DFT results

Q: What does DFT-HSE06 give for Sr2CdSb2 (space group Cmc21)?
A: The frequency of the highest optical mode at Γ in the computed cell is 152.2 cm⁻¹.

Q: What does DFT-HSE06 give for KBr2Cl (space group R-3m)?
A: The frequency of the highest optical mode at Γ in the computed cell is 177.8 cm⁻¹ and the mixing energy relative to KBr3 and KCl3 in the R-3m structure is 74.38 meV per atom.

Task: estimate the r²SCAN+D3(BJ) result for ScSeCl (space group Pmmn).
Answer: frequency of the highest optical mode at Γ in the computed cell 324.8 cm⁻¹

Task: estimate the SevenNet-0 (machine-learned potential) result for divanadium pentoxide (space group P-1) (at 3 GPa).
Answer: frequency of the highest optical mode at Γ in the computed cell 990.1 cm⁻¹